Calculated properties

orthorhombic Ba₃Mn₇O₁₀ (space group Pmmm), element: O / harmonic phonons (r²SCAN+U, with PBEsol+U's Born charges) / 1D u_rms(O) at 0 K (r2SCAN+U): 0.0609 Å / 1D u_rms(O) at 298 K (r2SCAN+U): 0.091 Å
BiNiO3 (space group P-1), element: O / harmonic phonons (r²SCAN+U, with PBEsol+U's Born charges) / 1D u_rms(O) at 0 K (r2SCAN+U): 0.0557 Å / 1D u_rms(O) at 298 K (r2SCAN+U): 0.08 Å
orthorhombic BaMn₃O₄ (space group Pmmm), element: O / harmonic phonons (r²SCAN+U, with PBEsol+U's Born charges) / 1D u_rms(O) at 0 K (r2SCAN+U): 0.0615 Å / 1D u_rms(O) at 298 K (r2SCAN+U): 0.091 Å